Computed values

PET-MAD-S 1.6+D3(BJ) (machine-learned potential) run on Cd2SeS (space group Pmn21), (100) surface, 6.4 Å film finished: surface energy σ = 0.56 J m-2